Relaxed structures from a DFT study of an O vacancy near the interface of Si2N2O on Si(001)

They can include metastable forms and reference structures, such as a clean host or a free molecule. Learned potentials proposed many of the starting structures, and made any amorphous part.

A periodic cell (H8N50O24Si161, charge +1, net moment 1 μB), relaxed in r2SCAN:
243
Lattice="11.5491 0 0 0 11.5491 0 -0.0578 0.2343 28.0609" pbc="T T T"
O 7.355 7.471 0.093
N 11.329 0.237 0.168
N 3.501 3.336 0.363
Si 9.495 3.918 0.711
Si 6.543 11.49 0.668
Si 1.384 0.337 0.888
Si 5.1 3.7 0.923
Si 5.895 7.629 0.857
Si 1.371 7.765 0.902
Si 9.704 0.102 0.98
Si 10.48 7.807 0.991
Si 2.074 4.026 1.137
Si 1.901 9.806 2.04
Si 5.816 1.811 2.114
Si 9.625 5.87 2.085
Si 5.965 9.643 2.097
Si 5.591 5.71 2.191
Si 9.529 2.068 2.25
Si 9.761 9.674 2.251
Si 1.677 2.088 2.416
Si 1.924 5.98 2.368
Si 3.901 9.754 3.377
Si 3.81 1.91 3.489
Si 7.648 5.809 3.451
Si 7.63 1.985 3.593
Si 11.476 5.773 3.602
Si 7.789 9.616 3.568
Si 0.096 9.745 3.617
Si 11.363 2.037 3.743
Si 3.829 5.922 3.692
Si 3.833 3.875 4.879
Si 7.673 3.933 4.907
Si 7.686 7.699 4.916
Si 11.535 7.761 4.924
Si 3.867 7.891 4.919
Si 3.833 11.588 4.891
Si 7.702 11.576 4.917
Si 11.515 0.071 5.019
Si 11.479 3.943 5.057
Si 1.929 0.063 6.302
Si 5.76 0.054 6.261
Si 1.93 3.883 6.282
Si 5.746 3.926 6.258
Si 9.544 3.923 6.346
Si 9.606 7.742 6.303
Si 1.926 7.777 6.277
Si 5.771 7.795 6.301
Si 9.581 11.588 6.342
Si 5.761 1.998 7.621
Si 1.938 5.82 7.622
Si 5.736 5.834 7.643
Si 1.923 1.984 7.666
Si 9.584 1.983 7.682
Si 9.589 5.833 7.698
Si 1.901 9.688 7.662
Si 5.764 9.714 7.668
Si 9.579 9.667 7.692
Si -0.016 1.984 9.015
Si 3.85 2.008 9.007
Si 7.656 1.993 9.026
Si 0.011 5.786 8.993
Si 3.826 5.805 9.022
Si 7.65 5.82 9.034
Si -0.017 9.678 9.026
Si 3.833 9.703 9.025
Si 7.659 9.709 9.059
Si 0.007 7.712 10.329
Si 3.828 7.744 10.339
Si 3.838 0.107 10.377
Si 7.658 0.101 10.418
Si -0.005 3.886 10.412
Si 3.817 3.891 10.425
Si 7.659 3.891 10.422
Si 7.644 7.753 10.364
Si -0.013 11.62 10.381
Si 9.614 7.713 11.642
Si 1.921 0.138 11.742
Si 1.92 7.746 11.702
Si 5.723 7.706 11.72
Si 9.612 11.633 11.74
Si 5.727 0.104 11.789
Si 1.898 3.885 11.829
Si 5.732 3.867 11.804
Si 9.608 3.878 11.774
Si 9.616 9.633 12.962
Si 1.922 9.715 12.98
Si 5.695 9.652 13.009
Si 5.744 5.799 13.129
Si 9.568 5.848 13.064
Si 1.925 5.863 13.124
Si 9.65 1.962 13.184
Si 1.891 1.977 13.27
Si 5.717 1.99 13.26
Si 7.665 9.497 14.238
Si 0.001 9.816 14.285
Si 11.491 5.985 14.389
Si 3.787 9.645 14.388
Si 7.727 1.906 14.538
Si 3.848 5.794 14.531
Si 7.676 5.759 14.483
Si 3.791 1.958 14.72
Si 11.514 2.033 14.695
Si 7.638 11.331 15.61
Si 11.508 7.988 15.667
Si -0.008 4.185 15.847
Si 7.547 7.71 15.782
Si 3.82 7.762 15.806
Si 7.824 3.864 15.899
Si 3.809 11.411 15.928
Si 11.431 11.491 15.937
Si 3.795 3.983 16.083
Si 9.536 8.208 16.911
Si 5.842 10.629 16.944
Si 1.842 7.865 17.083
Si 5.889 3.665 17.205
Si 9.361 11.111 17.176
Si 9.734 4.412 17.329
Si 1.787 4.649 17.329
Si 5.659 8.03 17.268
Si 1.818 11.108 17.261
O 9.285 1.007 17.996
N 1.672 6.308 18.027
N 1.888 9.449 17.974
N 9.093 9.581 18.053
N 6.09 2.206 18.255
H 10.095 3.341 18.282
O 1.473 3.514 18.489
Si 9.766 6.579 18.476
N 1.925 0.67 18.598
N 6.301 4.717 18.581
Si 6.161 0.508 18.729
N 8.257 7.15 19.11
Si 5.492 6.043 19.336
Si 1.721 2.217 19.417
Si 8.854 1.477 19.479
Si 6.647 3.296 19.486
Si 8.296 8.851 19.489
N 11.015 7.056 19.648
N 4.859 11.236 19.611
Si 3.315 0.359 19.706
Si 1.107 6.567 19.684
Si 1.648 9.469 19.683
N 7.504 0.495 19.874
N 3.374 2.072 19.94
N 4.1 5.179 19.948
H 7.926 6.673 19.944
O 6.817 9.398 19.943
N 8.244 3.04 19.954
O 0.07 9.669 20.023
N 2.104 7.924 20.333
O 10.132 1.194 20.434
Si 4.12 3.438 20.627
N 2.514 10.645 20.599
Si 10.844 8.416 20.724
O 5.712 3.163 20.822
N 1.338 5.326 20.779
O 6.246 6.527 20.77
Si 5.512 10.035 20.753
N 0.818 2.501 20.94
N 9.226 8.799 20.947
Si 3.004 5.502 21.217
N 4.718 8.614 21.42
Si 7.5 0.353 21.59
Si 10.85 2.088 21.588
Si 8.436 3.286 21.674
O 10.047 3.517 21.777
Si 1.355 3.917 21.781
Si 3.07 8.149 21.805
N 3.077 3.907 21.852
N 6.034 11.152 21.989
H 7.691 4.459 22.111
Si 5.901 7.472 22.085
O -0.019 8.215 22.187
Si 2.419 10.795 22.275
N 8.72 10.994 22.336
N 8.044 1.79 22.481
N 3.056 6.599 22.504
Si 8.68 9.31 22.485
O 3.615 0.199 22.702
N 7.163 8.486 22.738
O 1.072 11.438 22.841
N 2.592 9.277 22.988
Si 5.132 0.34 23.214
N 10.754 1.444 23.212
Si 9.141 0.735 23.406
N 5.174 2.051 23.377
H 6.053 2.549 23.411
N 0.814 4.276 23.428
N 5.385 6.395 23.441
H 6.79 8.79 23.639
Si 11.098 8.088 23.746
Si 0.815 1.102 23.886
O 7.948 6.067 23.852
N 10.534 6.51 23.93
N 9.728 9.135 23.917
N 2.204 2.14 23.951
Si 3.777 5.987 23.976
Si 3.879 2.622 24.294
N 3.499 4.329 24.432
Si 11.319 5.112 24.413
Si 6.526 5.98 24.596
Si 2.194 9.378 24.645
Si 1.894 3.693 24.665
Si 9.21 5.953 24.813
N 0.878 8.233 24.847
N 5.398 11.366 24.811
N 8.521 11.581 24.902
N 9.874 4.362 25.008
H 1.784 10.715 24.951
H 5.217 10.418 25.113
O 6.544 4.485 25.225
Si 9.205 10.048 25.281
N 3.212 6.801 25.396
O 0.567 0.735 25.451
O 3.453 9.312 25.743
O 6.433 7.133 25.755
N 0.673 5.542 25.865
Si 1.514 6.994 25.866
N 4.128 2.088 25.966
Si 5.414 0.982 26.066
N 6.86 1.964 26.143
O 8.078 9.207 26.116
O 8.914 6.695 26.23
N 9.792 1.751 26.327
N 1.635 3.252 26.333
O 10.414 10.504 26.283
Si 8.256 0.993 26.364
Si 9.761 3.447 26.438
Si 10.978 0.491 26.539
Si 6.872 3.634 26.593
Si 7.698 7.715 26.593
Si 3.554 7.952 26.643
Si 2.942 2.441 27.139
Si 0.797 4.432 27.251
N 8.368 3.896 27.36
N 1.993 7.672 27.389
O 5.446 11.665 27.459
O 5.782 4.238 27.584
H 10.018 8.18 27.641
N 10.787 3.995 27.692
O 4.716 8.024 27.731
O 2.409 1.022 27.789
N 8.143 0.295 28.005

A periodic cell (H8N50O24Si161, charge -1, net moment 1 μB), relaxed in r2SCAN:
243
Lattice="11.5491 0 0 0 11.5491 0 -0.0578 0.2343 28.0609" pbc="T T T"
O 7.351 7.47 0.094
N 11.325 0.231 0.166
N 3.5 3.33 0.354
Si 9.492 3.913 0.721
Si 6.539 11.487 0.677
Si 1.381 0.331 0.893
Si 5.099 3.696 0.924
Si 5.89 7.627 0.865
Si 1.364 7.763 0.905
Si 9.7 0.097 0.986
Si 10.479 7.804 0.992
Si 2.076 4.02 1.141
Si 1.897 9.805 2.036
Si 5.815 1.809 2.108
Si 9.624 5.868 2.081
Si 5.96 9.644 2.094
Si 9.527 2.062 2.249
Si 5.586 5.706 2.186
Si 9.756 9.672 2.251
Si 1.672 2.083 2.411
Si 1.921 5.979 2.365
Si 7.644 5.812 3.445
Si 3.898 9.754 3.375
Si 3.807 1.918 3.487
Si 7.626 1.988 3.591
Si 11.474 5.775 3.6
Si 7.784 9.617 3.567
Si 0.092 9.744 3.617
Si 11.361 2.038 3.741
Si 3.826 5.927 3.691
Si 3.829 0.042 4.885
Si 3.832 3.88 4.875
Si 7.672 3.936 4.901
Si 7.681 7.703 4.915
Si 11.533 7.763 4.924
Si 3.868 7.895 4.918
Si 7.698 11.579 4.913
Si 11.512 0.072 5.015
Si 11.476 3.943 5.051
Si 1.927 0.068 6.299
Si 5.757 0.057 6.259
Si 1.928 3.891 6.278
Si 5.743 3.933 6.255
Si 9.542 3.931 6.343
Si 9.602 7.748 6.301
Si 1.926 7.781 6.276
Si 5.769 7.798 6.304
Si 9.579 11.592 6.339
Si 5.761 2.004 7.615
Si 1.939 5.825 7.616
Si 5.736 5.838 7.641
Si 1.922 1.992 7.659
Si 9.584 1.99 7.676
Si 9.586 5.839 7.692
Si 1.901 9.695 7.659
Si 5.762 9.719 7.667
Si 9.576 9.671 7.688
Si -0.016 1.994 9.012
Si 3.848 2.015 9.004
Si 7.656 1.999 9.024
Si 0.009 5.799 8.987
Si 3.822 5.812 9.021
Si 7.649 5.828 9.033
Si -0.018 9.686 9.025
Si 3.831 9.708 9.027
Si 7.657 9.714 9.06
Si 0.007 7.719 10.332
Si 3.827 7.748 10.343
Si 3.839 0.116 10.378
Si 7.658 0.109 10.418
Si -0.003 3.901 10.407
Si 3.818 3.898 10.425
Si 7.66 3.898 10.422
Si 7.642 7.758 10.367
Si -0.011 11.632 10.379
Si 9.614 7.725 11.642
Si 1.919 0.147 11.74
Si 5.721 7.717 11.723
Si 1.919 7.754 11.706
Si 9.614 11.645 11.733
Si 5.727 0.111 11.788
Si 1.897 3.894 11.823
Si 5.733 3.873 11.802
Si 9.613 3.889 11.767
Si 9.62 9.646 12.96
Si 1.925 9.726 12.985
Si 5.696 9.662 13.013
Si 5.744 5.805 13.131
Si 1.93 5.868 13.13
Si 9.572 5.856 13.065
Si 9.659 1.974 13.177
Si 1.892 1.988 13.266
Si 5.721 1.999 13.264
Si 7.668 9.518 14.233
Si 0.001 9.814 14.284
Si 11.492 5.985 14.392
Si 3.791 9.655 14.391
Si 7.74 1.922 14.531
Si 3.854 5.803 14.538
Si 7.676 5.779 14.483
Si 3.787 1.966 14.719
Si 11.516 2.03 14.695
Si 7.652 11.358 15.602
Si -0.031 7.987 15.673
Si -0.003 4.182 15.85
Si 7.545 7.736 15.771
Si 3.834 7.775 15.811
Si 7.822 3.877 15.897
Si 3.811 11.429 15.927
Si 11.436 11.484 15.942
Si 3.8 3.986 16.085
Si 9.536 8.204 16.905
Si 5.85 10.642 16.906
Si 1.854 7.859 17.078
Si 5.893 3.659 17.206
Si 9.362 11.112 17.166
Si 9.733 4.412 17.323
Si 1.793 4.638 17.325
Si 5.67 8.074 17.269
Si 1.827 11.103 17.252
O 9.291 1.004 18.002
N 1.678 6.297 18.032
N 1.898 9.444 17.979
N 9.095 9.582 18.056
N 6.087 2.193 18.259
H 10.08 3.344 18.285
O 1.48 3.505 18.495
Si 9.764 6.577 18.468
N 1.925 0.659 18.604
N 6.296 4.698 18.595
Si 6.159 0.491 18.711
N 8.259 7.146 19.113
Si 5.475 6.037 19.329
Si 1.723 2.204 19.417
Si 8.847 1.465 19.479
Si 6.637 3.28 19.492
Si 8.297 8.846 19.48
N 11.017 7.048 19.649
N 4.859 11.222 19.607
Si 3.315 0.346 19.703
Si 1.109 6.555 19.679
Si 1.654 9.458 19.679
N 7.499 0.481 19.873
H 7.913 6.666 19.938
N 3.369 2.054 19.958
N 8.236 3.025 19.962
N 4.1 5.143 19.969
O 6.823 9.389 19.962
O 0.078 9.661 20.033
N 2.104 7.912 20.336
O 10.12 1.18 20.444
Si 4.118 3.422 20.641
N 2.52 10.631 20.604
Si 10.846 8.406 20.721
Si 5.507 10.023 20.748
O 5.709 3.135 20.835
N 1.333 5.316 20.785
O 6.245 6.496 20.787
N 0.809 2.49 20.942
N 9.229 8.794 20.945
Si 3 5.48 21.224
N 4.719 8.601 21.425
Si 7.491 0.341 21.586
Si 10.843 2.077 21.59
Si 8.426 3.272 21.676
O 10.039 3.504 21.786
Si 1.347 3.906 21.782
Si 3.07 8.133 21.802
N 3.065 3.886 21.865
N 6.025 11.141 21.99
H 7.685 4.443 22.121
Si 5.903 7.454 22.081
O -0.023 8.2 22.188
Si 2.417 10.78 22.276
N 8.71 10.983 22.338
N 8.034 1.777 22.486
N 3.054 6.584 22.507
Si 8.678 9.298 22.479
N 7.166 8.468 22.742
O 3.607 11.727 22.729
O 1.069 11.426 22.84
N 2.585 9.26 22.986
Si 5.13 0.326 23.219
N 10.747 1.429 23.213
Si 9.132 0.722 23.406
N 5.165 2.038 23.38
H 6.043 2.538 23.405
N 0.806 4.264 23.432
N 5.382 6.385 23.448
H 6.8 8.762 23.649
Si 11.094 8.078 23.746
Si 0.807 1.089 23.886
O 7.946 6.057 23.857
N 10.529 6.5 23.935
N 9.727 9.127 23.915
N 2.196 2.128 23.956
Si 3.774 5.976 23.979
Si 3.87 2.609 24.297
N 3.492 4.317 24.438
Si 11.315 5.103 24.418
Si 6.523 5.968 24.6
Si 2.191 9.363 24.642
Si 1.886 3.681 24.669
Si 9.206 5.942 24.818
N 0.874 8.221 24.847
N 5.403 11.357 24.816
H 1.777 10.699 24.947
N 8.516 11.572 24.903
N 9.871 4.353 25.011
H 5.223 10.409 25.119
O 6.543 4.472 25.224
Si 9.201 10.04 25.279
O 0.56 0.718 25.449
N 3.209 6.792 25.398
O 3.452 9.302 25.738
O 6.433 7.12 25.759
N 0.671 5.532 25.868
Si 1.512 6.984 25.871
N 4.121 2.075 25.966
Si 5.412 0.974 26.071
N 6.857 1.957 26.141
O 8.073 9.194 26.107
O 8.912 6.686 26.234
N 9.788 1.743 26.321
N 1.627 3.24 26.334
O 10.41 10.494 26.279
Si 8.252 0.984 26.369
Si 9.757 3.437 26.444
Si 10.973 0.482 26.543
Si 6.87 3.625 26.597
Si 7.696 7.706 26.599
Si 3.551 7.946 26.646
Si 2.937 2.432 27.143
Si 0.794 4.422 27.259
N 8.365 3.888 27.36
N 1.992 7.667 27.388
O 5.445 11.658 27.46
O 5.775 4.234 27.577
H 10.012 8.182 27.642
N 10.783 3.988 27.692
O 4.719 8.022 27.724
O 2.402 1.01 27.783
N 8.139 0.288 28.001

A periodic cell (H8N50O24Si161, charge +2), relaxed in r2SCAN:
243
Lattice="11.5491 0 0 0 11.5491 0 -0.0578 0.2343 28.0609" pbc="T T T"
O 7.366 7.469 0.087
N 11.333 0.229 0.161
N 3.513 3.328 0.362
Si 9.5 3.906 0.712
Si 6.55 11.478 0.666
Si 1.389 0.326 0.892
Si 5.116 3.697 0.914
Si 5.911 7.628 0.868
Si 1.369 7.76 0.906
Si 9.706 0.093 0.977
Si 10.477 7.801 0.989
Si 2.086 4.014 1.147
Si 1.897 9.801 2.038
Si 5.819 1.806 2.101
Si 9.618 5.863 2.077
Si 5.969 9.643 2.098
Si 9.522 2.057 2.244
Si 5.589 5.705 2.184
Si 9.755 9.67 2.247
Si 1.671 2.078 2.413
Si 1.919 5.973 2.367
Si 3.896 9.752 3.374
Si 3.807 1.911 3.482
Si 7.638 5.804 3.452
Si 7.621 1.984 3.592
Si 11.465 5.77 3.596
Si 7.785 9.616 3.574
Si 0.087 9.744 3.614
Si 11.353 2.038 3.738
Si 3.825 5.921 3.688
Si 3.816 0.04 4.883
Si 3.819 3.873 4.87
Si 7.651 3.926 4.908
Si 7.668 7.699 4.913
Si 11.518 7.762 4.913
Si 3.854 7.891 4.911
Si 7.684 11.579 4.917
Si 11.496 0.071 5.01
Si 11.457 3.941 5.048
Si 1.908 0.069 6.293
Si 5.736 0.056 6.263
Si 1.907 3.891 6.269
Si 5.716 3.923 6.266
Si 9.524 3.927 6.343
Si 9.588 7.744 6.296
Si 1.907 7.782 6.265
Si 5.751 7.797 6.3
Si 9.563 11.592 6.338
Si 5.718 1.992 7.636
Si 1.91 5.826 7.607
Si 5.704 5.84 7.641
Si 1.888 1.994 7.653
Si 9.555 1.987 7.677
Si 9.561 5.836 7.69
Si 1.872 9.694 7.651
Si 5.734 9.717 7.668
Si 9.553 9.67 7.685
Si 3.788 2.007 9.023
Si 7.627 1.996 9.024
Si 11.503 1.993 9.012
Si -0.017 5.799 8.982
Si 3.785 5.822 9.015
Si 7.621 5.832 9.025
Si 3.795 9.707 9.023
Si 11.504 9.683 9.02
Si 7.631 9.716 9.054
Si 11.521 7.718 10.326
Si 3.777 7.755 10.344
Si 3.758 0.096 10.396
Si 7.622 0.106 10.418
Si 3.769 3.914 10.419
Si 7.625 3.902 10.41
Si 11.513 3.902 10.403
Si 7.607 7.761 10.358
Si 11.497 11.625 10.376
Si 9.577 7.726 11.634
Si 1.868 7.749 11.719
Si 5.68 7.736 11.706
Si 9.582 11.642 11.738
Si 5.671 0.142 11.761
Si 1.854 3.9 11.832
Si 5.692 3.897 11.781
Si 9.574 3.894 11.759
Si 1.834 11.641 11.795
Si 9.561 9.636 12.966
Si 5.593 9.698 12.965
Si 5.692 5.828 13.111
Si 1.875 5.877 13.148
Si 9.532 5.864 13.056
Si 1.78 9.657 13.085
Si 5.675 2.032 13.237
Si 9.633 1.982 13.166
Si 1.878 1.982 13.251
Si 7.57 9.626 14.159
Si 11.425 5.963 14.42
Si 3.716 9.68 14.381
Si 7.697 1.975 14.489
Si 3.815 5.807 14.532
Si 7.633 5.812 14.457
Si 11.374 9.712 14.451
Si 3.77 1.984 14.711
Si 11.512 2.008 14.652
Si 7.31 7.824 15.639
Si 7.602 11.429 15.581
Si 0.076 4.128 15.818
Si 3.727 7.792 15.773
Si 7.796 3.924 15.872
Si 11.29 7.818 15.929
Si 3.771 11.448 15.919
Si 11.434 11.521 15.959
Si 3.817 3.998 16.088
Si 5.812 10.725 16.924
Si 9.096 8.399 16.985
Si 1.796 7.866 17.111
Si 9.36 11.335 17.113
Si 5.907 3.706 17.222
Si 9.798 4.37 17.224
Si 5.535 8.154 17.248
Si 1.842 4.631 17.34
Si 1.821 11.124 17.277
O 9.265 1.206 17.957
N 1.89 9.451 17.984
N 9.067 9.821 18.042
N 1.721 6.29 18.052
N 6.109 2.264 18.285
H 10.098 3.543 18.41
Si 10.097 6.481 18.416
H 7.773 6.847 18.382
O 1.493 3.517 18.506
N 8.595 7.435 18.54
N 1.944 0.676 18.619
N 6.365 4.784 18.589
Si 6.173 0.554 18.737
Si 1.747 2.221 19.436
Si 5.515 6.052 19.392
Si 8.869 1.54 19.488
Si 6.684 3.349 19.51
Si 8.366 9.038 19.468
N 11.108 7.068 19.63
N 4.891 11.249 19.623
Si 3.341 0.363 19.72
Si 1.226 6.559 19.713
Si 1.68 9.476 19.692
N 7.546 0.509 19.855
N 3.406 2.077 19.95
O 6.85 9.395 19.907
N 8.27 3.084 19.988
N 4.141 5.198 19.999
O 0.088 9.664 20.02
N 2.149 7.937 20.347
O 10.165 1.22 20.403
N 2.543 10.642 20.602
Si 4.152 3.426 20.662
O 6.386 6.589 20.712
Si 10.885 8.42 20.735
O 5.749 3.198 20.839
N 1.376 5.328 20.813
Si 5.54 10.04 20.757
N 9.237 8.733 20.898
N 0.848 2.504 20.951
Si 3.043 5.495 21.273
N 4.769 8.6 21.406
Si 7.547 0.348 21.579
Si 10.878 2.086 21.592
Si 8.465 3.289 21.719
O 10.079 3.516 21.79
Si 1.385 3.904 21.814
Si 3.123 8.155 21.828
N 3.109 3.898 21.876
N 6.084 11.147 21.985
Si 5.968 7.461 22.072
H 7.716 4.445 22.185
O -0.003 8.184 22.181
Si 2.461 10.802 22.283
N 8.786 10.974 22.283
N 8.087 1.768 22.477
N 3.082 6.61 22.532
Si 8.718 9.294 22.476
O 3.664 0.219 22.652
N 7.207 8.487 22.726
O 1.114 11.441 22.841
N 2.643 9.288 22.996
Si 5.17 0.349 23.209
N 10.786 1.426 23.201
Si 9.184 0.707 23.4
N 5.202 2.061 23.372
N 0.841 4.269 23.439
N 5.427 6.376 23.409
H 6.083 2.546 23.484
H 6.843 8.784 23.634
O 7.981 6.068 23.843
Si 11.128 8.069 23.759
Si 0.848 1.1 23.895
N 2.23 2.144 23.949
N 10.559 6.498 23.935
N 9.765 9.126 23.896
Si 3.817 5.988 24
Si 3.903 2.618 24.308
N 3.526 4.33 24.441
Si 11.343 5.1 24.426
Si 6.559 5.964 24.586
Si 1.919 3.696 24.69
Si 2.22 9.375 24.657
Si 9.232 5.937 24.819
N 0.915 8.216 24.836
N 5.409 11.36 24.798
H 1.789 10.707 24.95
N 8.536 11.556 24.874
N 9.897 4.348 25.004
H 5.236 10.408 25.093
O 6.573 4.466 25.204
Si 9.227 10.032 25.272
O 0.588 0.728 25.45
N 3.251 6.805 25.406
O 6.449 7.116 25.74
O 3.473 9.317 25.751
N 0.712 5.524 25.863
Si 1.548 6.98 25.874
N 4.142 2.075 25.969
Si 5.426 0.966 26.069
N 6.872 1.947 26.12
O 8.097 9.18 26.083
O 8.927 6.675 26.232
N 9.803 1.732 26.297
N 1.65 3.234 26.34
O 10.439 10.491 26.259
Si 8.267 0.975 26.353
Si 9.774 3.427 26.437
Si 10.994 0.481 26.538
Si 6.885 3.616 26.585
Si 7.71 7.698 26.592
Si 3.573 7.96 26.661
Si 2.956 2.425 27.153
N 8.379 3.876 27.349
Si 0.811 4.413 27.265
N 2.01 7.67 27.39
O 5.458 11.642 27.448
O 5.786 4.225 27.561
H 10.018 8.183 27.637
N 10.796 3.98 27.687
O 4.741 8.035 27.732
O 2.419 1.004 27.789
N 8.15 0.281 27.985

A periodic cell (H8N50O24Si161), relaxed in r2SCAN:
243
Lattice="11.5491 0 0 0 11.5491 0 -0.0578 0.2343 28.0609" pbc="T T T"
O 7.354 7.471 0.1
N 11.326 0.231 0.166
N 3.501 3.331 0.36
Si 9.493 3.912 0.717
Si 6.538 11.485 0.671
Si 1.382 0.331 0.89
Si 5.101 3.698 0.922
Si 5.892 7.627 0.863
Si 1.367 7.762 0.908
Si 9.7 0.097 0.982
Si 10.479 7.803 0.992
Si 2.074 4.019 1.141
Si 1.899 9.804 2.037
Si 5.816 1.808 2.106
Si 9.624 5.866 2.081
Si 5.964 9.641 2.096
Si 9.527 2.06 2.248
Si 5.586 5.707 2.188
Si 9.758 9.672 2.25
Si 1.672 2.082 2.412
Si 1.923 5.976 2.367
Si 7.645 5.808 3.449
Si 3.899 9.752 3.378
Si 3.808 1.912 3.485
Si 7.627 1.984 3.591
Si 11.474 5.769 3.601
Si 7.787 9.613 3.569
Si 0.094 9.742 3.616
Si 11.36 2.037 3.742
Si 3.827 5.922 3.692
Si 3.834 3.874 4.872
Si 7.673 3.93 4.9
Si 7.684 7.698 4.914
Si 11.534 7.76 4.919
Si 3.867 7.89 4.917
Si 3.83 11.589 4.885
Si 7.7 11.575 4.912
Si 11.512 0.069 5.014
Si 11.477 3.94 5.052
Si 1.927 0.064 6.298
Si 5.758 0.054 6.258
Si 1.929 3.886 6.275
Si 5.744 3.929 6.252
Si 9.543 3.926 6.343
Si 9.605 7.741 6.301
Si 1.925 7.778 6.275
Si 5.77 7.795 6.302
Si 9.579 11.588 6.338
Si 5.763 2.001 7.613
Si 1.941 5.818 7.617
Si 5.736 5.834 7.64
Si 1.924 1.987 7.658
Si 9.584 1.985 7.676
Si 9.588 5.831 7.696
Si 1.901 9.69 7.659
Si 5.763 9.716 7.666
Si 9.578 9.667 7.689
Si -0.015 1.988 9.009
Si 3.851 2.012 9.001
Si 7.656 1.995 9.021
Si 0.013 5.79 8.99
Si 3.825 5.808 9.019
Si 7.65 5.824 9.033
Si -0.017 9.681 9.025
Si 3.832 9.704 9.024
Si 7.658 9.711 9.059
Si 0.008 7.713 10.328
Si 3.828 7.744 10.339
Si 3.842 0.114 10.373
Si 7.66 0.106 10.416
Si -0.002 3.889 10.41
Si 3.82 3.895 10.423
Si 7.661 3.892 10.419
Si 7.644 7.754 10.365
Si -0.011 11.627 10.376
Si 9.615 7.719 11.64
Si 1.924 0.145 11.736
Si 1.921 7.75 11.702
Si 5.722 7.711 11.719
Si 9.614 11.642 11.734
Si 5.729 0.106 11.787
Si 1.9 3.89 11.827
Si 5.734 3.869 11.801
Si 9.61 3.883 11.772
Si 9.629 9.643 12.957
Si 1.926 9.724 12.975
Si 5.701 9.654 13.01
Si 5.746 5.801 13.128
Si 1.925 5.867 13.127
Si 9.573 5.853 13.065
Si 9.656 1.968 13.185
Si 1.894 1.982 13.268
Si 5.721 1.994 13.262
Si 7.677 9.519 14.226
Si 0.008 9.824 14.278
Si 11.491 5.99 14.393
Si 3.789 9.654 14.38
Si 7.732 1.913 14.536
Si 3.853 5.793 14.529
Si 7.678 5.767 14.481
Si -0.031 2.033 14.694
Si 3.793 1.962 14.717
Si 7.66 11.342 15.612
Si -0.031 7.999 15.663
Si -0.005 4.186 15.848
Si 7.572 7.731 15.763
Si 3.811 7.767 15.794
Si 7.822 3.869 15.901
Si 3.805 11.418 15.927
Si 11.437 11.491 15.941
Si 3.794 3.987 16.088
Si 9.557 8.203 16.926
Si 5.849 10.656 16.924
Si 1.842 7.864 17.08
Si 5.887 3.669 17.207
Si 5.657 8.093 17.218
Si 9.373 11.105 17.177
Si 9.737 4.397 17.33
Si 1.786 4.643 17.33
Si 1.822 11.105 17.256
O 9.288 1.002 18.002
N 1.666 6.303 18.033
N 1.895 9.446 17.979
N 9.108 9.577 18.065
N 6.082 2.211 18.264
H 10.088 3.318 18.278
O 1.475 3.508 18.495
Si 9.796 6.562 18.488
H 7.551 6.803 18.509
N 1.923 0.662 18.602
N 6.303 4.724 18.591
Si 6.156 0.507 18.727
N 8.274 7.127 19.142
Si 1.718 2.207 19.419
Si 5.471 6.012 19.388
Si 8.85 1.469 19.48
Si 6.647 3.296 19.494
Si 8.285 8.827 19.498
N 4.857 11.229 19.61
Si 3.312 0.348 19.707
Si 1.106 6.562 19.686
N 11.012 7.059 19.661
Si 1.651 9.462 19.682
N 7.498 0.49 19.874
O 6.809 9.388 19.938
N 3.367 2.057 19.954
N 8.241 3.032 19.96
N 4.072 5.15 19.951
O 0.075 9.668 20.03
N 2.102 7.916 20.337
O 10.124 1.182 20.441
Si 4.109 3.421 20.639
N 2.516 10.634 20.604
Si 10.845 8.419 20.73
O 5.705 3.164 20.827
N 1.325 5.321 20.787
O 6.209 6.503 20.797
Si 5.507 10.027 20.752
N 0.81 2.491 20.942
N 9.226 8.789 20.942
Si 2.99 5.488 21.228
N 4.715 8.613 21.43
Si 7.498 0.345 21.589
Si 10.844 2.078 21.592
Si 8.432 3.282 21.679
O 10.045 3.508 21.784
Si 1.341 3.908 21.785
Si 3.069 8.142 21.808
N 3.063 3.894 21.861
N 6.031 11.146 21.989
H 7.686 4.448 22.124
Si 5.899 7.463 22.089
O -0.021 8.214 22.192
Si 2.417 10.785 22.279
N 8.716 10.982 22.334
N 8.041 1.78 22.483
N 3.055 6.59 22.508
Si 8.676 9.296 22.481
N 7.157 8.484 22.738
O 3.611 11.736 22.713
O 1.07 11.431 22.842
N 2.585 9.267 22.991
Si 5.131 0.333 23.215
N 10.75 1.432 23.214
Si 9.136 0.723 23.406
N 5.167 2.045 23.376
H 6.046 2.543 23.411
N 0.806 4.266 23.434
N 5.38 6.394 23.455
H 6.772 8.819 23.623
Si 11.094 8.082 23.751
Si 0.81 1.093 23.889
O 7.945 6.068 23.858
N 10.531 6.503 23.933
N 9.723 9.127 23.916
N 2.199 2.132 23.955
Si 3.775 5.981 23.983
Si 3.873 2.614 24.297
N 3.494 4.322 24.436
Si 11.314 5.105 24.419
Si 6.524 5.975 24.604
Si 2.189 9.369 24.648
Si 1.889 3.685 24.67
Si 9.206 5.948 24.817
N 5.399 11.361 24.812
N 0.873 8.226 24.852
N 8.515 11.573 24.902
N 9.869 4.357 25.011
H 1.778 10.706 24.953
H 5.215 10.413 25.115
O 6.545 4.475 25.223
Si 9.199 10.041 25.28
N 3.206 6.794 25.4
O 0.564 0.726 25.452
O 3.451 9.305 25.743
O 6.431 7.12 25.769
N 0.67 5.535 25.869
Si 1.51 6.987 25.873
N 4.124 2.08 25.966
Si 5.412 0.975 26.069
N 6.857 1.958 26.142
O 8.073 9.198 26.114
O 8.915 6.69 26.236
N 9.788 1.744 26.323
N 1.631 3.244 26.336
O 10.411 10.496 26.277
Si 8.252 0.985 26.367
Si 9.757 3.439 26.442
Si 10.974 0.484 26.541
Si 6.87 3.627 26.595
Si 7.697 7.708 26.601
Si 3.55 7.947 26.648
Si 2.94 2.434 27.144
Si 0.794 4.423 27.257
N 8.365 3.888 27.362
N 1.99 7.668 27.392
O 5.443 11.656 27.457
O 5.777 4.238 27.578
H 10.02 8.179 27.641
N 10.784 3.987 27.692
O 4.715 8.022 27.73
O 2.405 1.013 27.785
N 8.139 0.288 28.002
